DFT results

At the DFT-HSE06 level, interstitial Zn in 4H-SiC in P63mc (4H polytype, neutral) (remark: from a small supercell, whose images affect the defect strongly) shows a distance from Zn to C (the nearest C) of 1.85 Å, a stretching force constant between Zn and C (the nearest C) of 16.8 eV/Å², a distance from Zn to C (the 2nd nearest C) of 2.07 Å, a stretching force constant between Zn and C (the 2nd nearest C) of 5.7 eV/Å², a distance from Zn to C (the 3rd to 4th nearest C) of 2.09 Å and a stretching force constant between Zn and C (the 3rd to 4th nearest C) of 4.7 eV/Å².